compound  space group  functional  C44 [GPa]  ν_H  polycrystalline P-wave velocity [km s⁻¹]  polycrystalline shear wave velocity [km s⁻¹]  Debye temperature Θ_D from the average sound velocity [K]
LaNiAg  P-62m, hexagonal  PET-OMat-S (machine-learned potential)  30.63  0.353  3.559  1.696  205.6